Calculated properties

Compound  Symmetry  Functional  Result
lanthanum palladium germanide (La$_2$Pd$_2$Ge)  C2/c  r2SCAN  permittivity at 633 nm (ε1) 1.2; permittivity at 633 nm (ε2) 21
Ni2MnSi  Fm-3m  r2SCAN  plasma frequency 6.41 eV; rms Fermi velocity 5.99 ×10⁵ m/s; resistivity times mean free path 7.90 ×10⁻¹⁶ Ω m²; spin polarisation of current 58 %
TmFe2O4  C2/m  r2SCAN+U  permittivity at 633 nm (ε1) 4.1; permittivity at 633 nm (ε2) 0.69
ClLi$_7$N$_2$  R$\bar{3}$m  r2SCAN  mean Bader basin volume (Li) 3.5 Å³; mean Bader basin volume (N) 30.7 Å³; mean Bader basin volume (Cl) 32.3 Å³